Q: What does a mean-field microkinetic model on optB88-vdW//rev-vdW-DF2 (worse than guessing on published processes) give for the Co(acac)2/Si2Cl6/H2 thermal ALD process for CoSi2 on CoSi2(110) with mixed Co/Si termination (doses: 10 Pa for 2 s then 100 Pa for 10 s then 100 Pa for 10 s, with 5 s purges, acac: acetylacetonate) (remark: this model missed its lab check; the model has no sink for the precursor's carbon, so any that stays limits growth; some by-products' volatility is assumed; saturation is unsure, as dense layers rebuild the surface; no growth of CoSi2, with solid SiO2 favoured; that may be false, as this functional puts deposition too far uphill; not yet steady)?
A: The net number of Co atoms deposited per unit area per cycle at 300 °C is 0.00 atoms/nm² and the net number of Si atoms deposited per unit area per cycle at 300 °C is 0.0067 atoms/nm².